Simulation summary

1. TlNi₂Te₃ [P3̄m1, no. 164]: PBEsol+DMFT at 600 K with a fixed double counting, paramagnetic charge gap of the paramagnetic DMFT solution 0.0 eV, DMFT mass enhancement 1.20, Sommerfeld coefficient γ per formula unit from DMFT 4.9 mJ/(mol K²), largest single-axis instantaneous local moment from dynamical mean-field theory 1.01 μ_B, largest PM-state long-lived site magnetic moment along one axis calculated with DMFT 0.00 μ_B
2. ZrGeO [Cmcm, no. 63]: r2SCAN V/N 15.0 Å3/atom
3. LaNbO3 [P-1]: r2SCAN crystal density 6.51 g cm⁻³, ΔE vs. competing phases 71 meV per atom, cohesive energy 6.94 eV atom⁻¹
4. BaCr₂Te₄ [P2₁/m, no. 11]: r2SCAN crystal density 5.44 g cm⁻³, ΔE vs. competing phases 28 meV per atom, cohesive energy 3.49 eV atom⁻¹
5. Zn3NiO4 [Cm]: r2SCAN+U V/N 11.7 Å3/atom
6. Be₄SiN₄ [Cm, no. 8]: r2SCAN V/N 7.5 Å3/atom
7. 2H-niobium(IV) sulfide, scheme: MBD-FI, parts: layers: HSE06+TS (on r2SCAN+rVV10's structures) HSE06+TS exfoliation energy 36.6 meV Å⁻²
8. NiSiBO₄ [I4̄, no. 82]: r2SCAN+U V/N 9.8 Å3/atom
9. Zr₃Os₃BeSi₂ [P6̄2m, no. 189]: r2SCAN modulus of rigidity 122 GPa, modulus of elasticity in tension 307 GPa
10. dolomite calcium magnesium dicarbonate: HSE06 calculated smallest valence-to-conduction band separation at the same k-point 7.68 eV
11. MnFeGa₂ [R3̄m, no. 166]: r2SCAN calculated band gap 0.00 eV
12. V₈WGe [P2/m, no. 10]: r2SCAN modulus of rigidity 52 GPa, modulus of elasticity in tension 143 GPa
13. RuSbTe₄ [Pm, no. 6]: r2SCAN+rVV10 crystal density 7.15 g cm⁻³, ΔE vs. competing phases 53 meV per atom, cohesive energy 3.46 eV atom⁻¹, N(EF) 0.10 per eV per atom
14. Li₂Mn₂GaTe₅ [Cc, no. 9], (110) slab: r2SCAN surface energy σ 0.29 J m⁻²
15. Fe₄Al₃Ge [I4/mmm, no. 139]: r2SCAN ΔEf -0.11 eV atom⁻¹
16. LiMgH₃ [Pmma, no. 51]: r2SCAN V/N 9.8 Å3/atom
17. CoGaGe₂ [P4/nmm, no. 129]: r2SCAN total magnetic moment per atom 0.00 μB/atom
18. FeRu [P6₃/mmc, no. 194]: r2SCAN V/N 13.0 Å3/atom
19. BaCrHfO6 [P-1]: r2SCAN V/N 15.2 Å3/atom
20. Co3MnF12 [P-1]: r2SCAN+U (remark: the magnetic order is undecided) maximum on-site magnetic moment 3.11 μ_B, μ_0M_s 0.37 T, energy by which FM order is favored over the best competing order -60 meV per magnetic atom
21. α-PbO2-type magnesium difluoride: r2SCAN modulus of rigidity 53 GPa, modulus of elasticity in tension 136 GPa [expt.: MgF2 (P42/mnm): shear modulus = 53.9 GPa; MgF2 (tetragonal, P42/mnm): Young's modulus = 138.5 GPa]
22. tetragonal copper manganese arsenide [P4/nmm, no. 129]: r2SCAN modulus of rigidity 36 GPa, modulus of elasticity in tension 94 GPa
23. La2Fe11Ir6 [R-3m]: r2SCAN maximum on-site magnetic moment 3.13 μ_B, μ_0M_s 1.37 T, spin polarization ratio at the Fermi energy (absolute value) 31 %, energy by which FM order is favored over the best competing order 128 meV per magnetic atom
24. YbGeN2 [I-42d]: r2SCAN+rVV10 calculated band gap 0.15 eV